Computed values

compound  space group  case  method  remark  result
CoSi (cobalt monosilicide)  Pm-3m, cubic  lattice parameters set to RuSi values  LDA  -  D(E) averaged from about 0.2 eV below to about 0.2 eV above EF 0.949 states/eV per atom; Fermi velocity averaged over the Fermi surface 2.533 10⁵ m/s; spin polarization near EF -50.04 %; maximum site-projected spin moment 0.575 μB
Sr2RuTiO6  P4/mmm, tetragonal  at p = 8 GPa  LAK  doubtful  D(E) averaged from about 0.2 eV below to about 0.2 eV above EF 0.128 states/eV per atom; spin polarization near EF -92.48 %; maximum site-projected spin moment 1.456 μB
FePt2Ni  P4/mmm, tetragonal  -  GGA-PBEsol  not the ground state  D(E) averaged from about 0.2 eV below to about 0.2 eV above EF 0.846 states/eV per atom; Fermi velocity averaged over the Fermi surface 3.493 10⁵ m/s; spin polarization near EF -53.32 %; maximum site-projected spin moment 3.069 μB
CSnO4  P2_1, monoclinic  -  HSE06@PBE  -  computed Eg^dir 3.550 eV
CsRbGeBr3I3  C2, monoclinic  lattice parameters set to CsRbSnBr3I3 values  GGA-PBEsol  doubtful: the gap is so narrow that the bands may be inverted  directional harmonic mean hole mass ⟨1/mh*⟩⁻¹ 0.855 m₀
ordered PbS0.5Te0.5  R-3m, rhombohedral  -  PET-OMAD-S (machine-learned potential)  -  atomic volume 29.4 Å³ per atom
ordered HfSe0.5Te1.5  P3m1, trigonal  -  rVV10  -  E_form -0.74 eV atom⁻¹
CoAg  R-3m, rhombohedral  AFM, alternating (10-11) planes  GGA-PBEsol  -  atomic volume 13.7 Å³ per atom